First-principles data

When an O atom (neighbours Ga at 1.92 Å (which has 4 O), Ga at 1.97 Å (5 O), Ga at 1.98 Å (4 O), In at 2.43 Å (6 O)) in amorphous In-Ga-Zn oxide (In:Ga:Zn = 2:3:1) (defect-free, quenched sample 6, 1 eV broadening, energy scale calibrated to ZnO's measured peak) is calculated with LAK with a full core hole on r2SCAN geometries (remark: such values missed their lab check; a learned potential made the glass), the photon energy at which the O K-edge absorption cross section first reaches 0.25 Mb is 533.00 eV, the O K-edge XAS centroid (528–548 eV) is 538.62 eV, the 1st peak energy in O K-XANES (of 2 peaks) is 535.0 eV and the energy of the 2nd of 2 maxima in the oxygen K-edge X-ray absorption spectrum is 538.9 eV.

When an O atom (neighbours Ga at 1.84 Å (which has 4 O), Ga at 1.92 Å (4 O), Ga at 1.95 Å (4 O)) in amorphous Ga<sub>2</sub>O<sub>3</sub> (defect-free, quenched sample 7, rearranged to a lower form, 1 eV broadening, energy scale calibrated to ZnO's measured peak) is calculated with LAK with a full core hole on r2SCAN geometries (remark: such values missed their lab check; a learned potential made the glass), the photon energy at which the O K-edge absorption cross section first reaches 0.25 Mb is 533.07 eV, the O K-edge XAS centroid (528–548 eV) is 538.78 eV, the 1st peak energy in O K-XANES (of 2 peaks) is 534.3 eV and the energy of the 2nd of 2 maxima in the oxygen K-edge X-ray absorption spectrum is 542.0 eV.

We ran LAK with a full core hole on r2SCAN geometries on an O atom (neighbours Zn at 2.04 Å (which has 4 O), Ga at 2.06 Å (5 O), In at 2.08 Å (6 O), Zn at 2.13 Å (5 O)) in amorphous phase of In-Ga-Zn-O with 2:1:3 cation stoichiometry (defect-free, quenched sample 6, 1 eV broadening, energy scale calibrated to ZnO's measured peak) (remark: such values missed their lab check; a learned potential made the glass) and found that its photon energy at which the O K-edge absorption cross section first reaches 0.25 Mb is 531.71 eV, its O K-edge XAS centroid (528–548 eV) is 538.24 eV, its 1st peak energy in O K-XANES (of 2 peaks) is 536.0 eV and its energy of the 2nd of 2 maxima in the oxygen K-edge X-ray absorption spectrum is 539.6 eV.

When an O atom (neighbours Zn at 1.87 Å (which has 3 O), Zn at 1.90 Å (4 O), In at 2.07 Å (4 O)) in low-density non-crystalline InGaZnO<sub>4</sub> (mass density 5.53 g/cm³) (defect-free, quenched sample 8, 1 eV broadening, energy scale calibrated to ZnO's measured peak) is calculated with LAK with a full core hole on r2SCAN geometries (remark: such values missed their lab check; a learned potential made the glass), the photon energy at which the O K-edge absorption cross section first reaches 0.25 Mb is 531.23 eV, the O K-edge XAS centroid (528–548 eV) is 538.62 eV, the 1st peak energy in O K-XANES (of 4 peaks) is 533.6 eV, the energy of the 2nd of 4 maxima in the oxygen K-edge X-ray absorption spectrum is 536.2 eV, the O K-edge absorption peak energy (3rd of 4 peaks) is 540.1 eV and the O K-edge XANES peak energy (peak 4 of 4) is 546.6 eV.

When an O atom (neighbours Ga at 1.85 Å (which has 4 O), Zn at 1.91 Å (4 O), Zn at 1.98 Å (3 O); 2.44 Å from the defect) at an O vacancy (charge 0; the missing O was bonded to 1 Ga and 3 Zn; nearest metals Zn at 1.3 Å, Zn at 1.6 Å, Zn at 1.8 Å, Ga at 2.3 Å and Zn at 3.3 Å) in non-crystalline Ga-Zn oxide of metal composition Ga:Zn = 1:5 (1 eV broadening, energy scale calibrated to ZnO's measured peak) is calculated with r2SCAN with a full core hole (remark: such values missed their lab check; a learned potential made the glass), the photon energy at which the O K-edge absorption cross section first reaches 0.25 Mb is 531.88 eV, the O K-edge XAS centroid (528–548 eV) is 538.66 eV, the 1st peak energy in O K-XANES (of 2 peaks) is 535.1 eV and the energy of the 2nd of 2 maxima in the oxygen K-edge X-ray absorption spectrum is 543.8 eV.

When an O atom (neighbours Ga at 1.84 Å (which has 4 O), Ga at 1.98 Å (3 O), In at 2.22 Å (6 O); 3.14 Å from the defect) at an O vacancy (charge 0; the missing O was bonded to 1 In and 2 Ga; nearest metals In at 1.8 Å, Ga at 1.8 Å, Ga at 3.0 Å, Ga at 3.1 Å and Ga at 3.5 Å) in amorphous In-Ga oxide (In:Ga = 1:5) (1 eV broadening, energy scale calibrated to ZnO's measured peak) is calculated with r2SCAN with half a core hole (remark: such values missed their lab check; a learned potential made the glass), the photon energy at which the O K-edge absorption cross section first reaches 0.25 Mb is 531.43 eV, the O K-edge XAS centroid (528–548 eV) is 538.85 eV, the 1st peak energy in O K-XANES (of 3 peaks) is 535.0 eV, the energy of the 2nd of 3 maxima in the oxygen K-edge X-ray absorption spectrum is 538.0 eV and the O K-edge absorption peak energy (3rd of 3 peaks) is 544.7 eV.

We ran r2SCAN with a full core hole on an O atom (neighbours Zn at 1.95 Å (which has 4 O), Zn at 1.97 Å (4 O), Zn at 2.08 Å (5 O), Zn at 2.12 Å (5 O)) in amorphous In-Zn oxide (In:Zn = 1:3) (defect-free, quenched sample 7, rearranged to a lower form, 1 eV broadening, energy scale calibrated to ZnO's measured peak) (remark: such values missed their lab check; a learned potential made the glass) and found that its photon energy at which the O K-edge absorption cross section first reaches 0.25 Mb is 531.58 eV, its O K-edge XAS centroid (528–548 eV) is 538.57 eV, its 1st peak energy in O K-XANES (of 2 peaks) is 534.5 eV and its energy of the 2nd of 2 maxima in the oxygen K-edge X-ray absorption spectrum is 540.4 eV.

We ran r2SCAN with a full core hole on an O atom (of a hydroxyl; neighbours Zn at 1.93 Å (which has 4 O), Zn at 1.97 Å (4 O); H at 0.982 Å; 0.98 Å from the defect) at interstitial H (charge +1; as a hydroxyl; nearest metals Zn at 2.4 Å, Zn at 2.6 Å, Zn at 2.6 Å, Zn at 2.8 Å and Zn at 2.9 Å) in non-crystalline In-Zn oxide of metal composition In:Zn = 1:5 (1 eV broadening, energy scale calibrated to ZnO's measured peak) (remark: such values missed their lab check; a learned potential made the glass; includes a lasting rearrangement of the glass) and found that its photon energy at which the O K-edge absorption cross section first reaches 0.25 Mb is 533.56 eV, its O K-edge XAS centroid (528–548 eV) is 539.38 eV and its O K-edge absorption peak energy (single peak) is 537.5 eV.

We ran r2SCAN with half a core hole on an O atom (neighbours In at 2.11 Å (which has 6 O), In at 2.14 Å (6 O), In at 2.18 Å (6 O), In at 2.43 Å (7 O), Zn at 2.49 Å (5 O)) in amorphous phase of In-Ga-Zn-O with 3:1:2 cation stoichiometry (defect-free, quenched sample 6, 1 eV broadening, energy scale calibrated to ZnO's measured peak) (remark: such values missed their lab check; a learned potential made the glass) and found that its photon energy at which the O K-edge absorption cross section first reaches 0.25 Mb is 531.62 eV, its O K-edge XAS centroid (528–548 eV) is 538.62 eV, its 1st peak energy in O K-XANES (of 2 peaks) is 533.2 eV and its energy of the 2nd of 2 maxima in the oxygen K-edge X-ray absorption spectrum is 539.2 eV.

We ran r2SCAN with half a core hole on an O atom (neighbours Ga at 1.85 Å (which has 4 O), Ga at 1.87 Å (5 O), Zn at 2.08 Å (4 O)) in non-crystalline Ga-Zn oxide of metal composition Ga:Zn = 5:1 (defect-free, quenched sample 2, 1 eV broadening, energy scale calibrated to ZnO's measured peak) (remark: such values missed their lab check; a learned potential made the glass) and found that its photon energy at which the O K-edge absorption cross section first reaches 0.25 Mb is 532.75 eV, its O K-edge XAS centroid (528–548 eV) is 538.85 eV, its 1st peak energy in O K-XANES (of 2 peaks) is 534.6 eV and its energy of the 2nd of 2 maxima in the oxygen K-edge X-ray absorption spectrum is 537.7 eV.

We ran r2SCAN with a full core hole on an O atom (neighbours Ga at 1.84 Å (which has 4 O), Ga at 1.89 Å (4 O), Zn at 1.96 Å (4 O)) in amorphous In-Ga-Zn oxide (In:Ga:Zn = 1:4:1) (defect-free, quenched sample 7, 1 eV broadening, energy scale calibrated to ZnO's measured peak) (remark: such values missed their lab check; a learned potential made the glass) and found that its photon energy at which the O K-edge absorption cross section first reaches 0.25 Mb is 532.45 eV, its O K-edge XAS centroid (528–548 eV) is 538.60 eV, its 1st peak energy in O K-XANES (of 3 peaks) is 536.2 eV, its energy of the 2nd of 3 maxima in the oxygen K-edge X-ray absorption spectrum is 537.9 eV and its O K-edge absorption peak energy (3rd of 3 peaks) is 542.9 eV.

We ran LAK with a full core hole on r2SCAN geometries on an O atom (neighbours Zn at 1.85 Å (which has 3 O), Zn at 2.02 Å (4 O), Zn at 2.02 Å (4 O), In at 2.14 Å (5 O)) in amorphous phase of In-Ga-Zn-O with 1:1:2 cation stoichiometry (defect-free, quenched sample 7, rearranged to a lower form, 1 eV broadening, energy scale calibrated to ZnO's measured peak) (remark: such values missed their lab check; a learned potential made the glass) and found that its photon energy at which the O K-edge absorption cross section first reaches 0.25 Mb is 532.11 eV, its O K-edge XAS centroid (528–548 eV) is 538.65 eV, its 1st peak energy in O K-XANES (of 2 peaks) is 534.2 eV and its energy of the 2nd of 2 maxima in the oxygen K-edge X-ray absorption spectrum is 536.3 eV.